When LaYBiTe (space group R3m) is calculated with r2SCAN+rVV10, the bulk elastic modulus is 60 GPa.
When Nb2ZrHfGe2 (space group I4mm) is calculated with DFT (r2SCAN), the mean ε2 over 800–2500 nm (interband only, no Drude term) is 32.